rigid-ion Morse (force field) gives BaSrZn4O6 (C2/m) a shear sound speed (polycrystalline) of 2.949 km/s and a Debye temperature from elastic constants of 422.1 K. PET-OMAD-S (machine-learned potential) gives Pd<sub>8</sub>CuAu (Cmmm) a shear sound speed (polycrystalline) of 1.879 km/s and a Debye temperature from elastic constants of 259.5 K. PET-OMat-S (machine-learned potential) gives Mg<sub>4</sub>SbAs<sub>7</sub> (P1) a shear sound speed (polycrystalline) of 2.222 km/s and a Debye temperature from elastic constants of 241.8 K. DFT (PBEsol) predicts that TiAl (Pnma) has a shear sound speed (polycrystalline) of 4.240 km/s and a Debye temperature from elastic constants of 558.8 K. PET-OMAD-S (machine-learned potential) gives SnPbTi<sub>2</sub>O<sub>6</sub> (I4mm) a shear sound speed (polycrystalline) of 2.413 km/s and a Debye temperature from elastic constants of 341.1 K. r2SCAN meta-GGA predicts that Rh<sub>2</sub>InSn<sub>3</sub> (Fmm2) has a shear sound speed (polycrystalline) of 2.371 km/s and a Debye temperature from elastic constants of 292.3 K. DFT (PBEsol) gives Co<sub>3</sub>SiAl<sub>2</sub> (P4/mmm) a shear sound speed (polycrystalline) of 4.034 km/s and a Debye temperature from elastic constants of 602.0 K. DFT (PBEsol) gives AlGa<sub>3</sub>Sb<sub>3</sub>As (Pm) a shear sound speed (polycrystalline) of 2.475 km/s and a Debye temperature from elastic constants of 272.6 K.